DFT results

Crystal; System; Functional; Remark; Si-I distance at the transition state (a bond that the reaction forms) [Å]; Lower bound on the transition state's imaginary frequency [cm-1]
(2×1) Si(100) with H on every dimer atom, one each; etch step I(g) → I (on its neighbour Si), with the surface's Si-Si (the named bond) parted, and Si-H formed (the first reaction of I• near the Si-Si dimer bond of (*Si)2(*SiH)SiI), 1.18 nm² slab cell; r²SCAN+rVV10; "the etchant has already bound at the start; the saddle may be that of another motion"; 2.89; 31